{"formula": "S substituting for Ir at the Σ5 (310)[001] symmetric tilt grain boundary in CsCl-type IrAl", "case": "one solute atom per 0.85 nm²", "xc": "DFT (r2SCAN)", "remark": "not checked against measurements; the solute relaxes over 1 Å off that site", "E_seg at the most stable segregation site, relative to a substitutional site in bulk IrAl (negative if bound) [eV]": -2.12}
{"formula": "P substituting for Al at the metastable form of the coincidence interface of IrAl(110) with O-terminated α-quartz SiO2(0001)", "case": "1.27 nm² of interface per solute atom, surface cell ratio 10:6, relative rotation 0°, residual SiO2 strain 1.4% / -0.6%", "xc": "RPBE", "remark": "not checked against measurements; an idealized interface, with no sites tried inside the SiO2; the partner has distorted; the clean interface may be only metastable", "E_seg at the most stable segregation site, relative to a substitutional site in bulk IrAl (negative if bound) [eV]": -2.46}
{"formula": "Cl replacing Al at the coincidence heterointerface of IrAl(110) and the Ta-terminated (0001) face of WC-prototype TaN", "case": "substituting on the most open Al site, one solute atom per 1.14 nm², matched at 9:16 surface cells, rotated by 5.9°, TaN strained by -0.4% and -4.2%", "xc": "DFT (r2SCAN)", "remark": "not checked against measurements; an idealized interface, with no sites tried inside the TaN", "solute segregation energy, referenced to a substitutional site in bulk IrAl (negative values favour segregation) [eV]": -2.10}